Simulation summary

1. pyrochlore Y2Hf2O7 (space group Fd-3m): hybrid DFT (HSE06) calculated minimum direct band gap 4.80 eV